DFT results

Mn-doped Cu Σ5 (210)[001] symmetric tilt grain boundary (fcc), most stable solute configuration, Γ = 1/0.86 atoms/nm² by DFT-r2SCAN -> distance between the manganese solute and its closest copper neighbor 2.64 Å, QTAIM charge of the Mn solute 0.76 e, local magnetic moment of the Mn solute from Hirshfeld analysis 4.12 Bohr magnetons, Mn solute Voronoi volume 13.9 Å³